GGA-PBEsol gives the band of the O-H stretch of weakly hydrogen-bonded OH bonded to Si (the lower in wavenumber of 2 such; 2 modes per cell) at the reacting site before the step O-H* + HfI4 → O-HfI3* + HI on hydroxylated α-cristobalite SiO₂(101) (single silanols, 4.9 OH/nm²) (simulation cell of 1.6 nm²) a d_avg of the bonds involved in the stretching mode of 0.985 Å.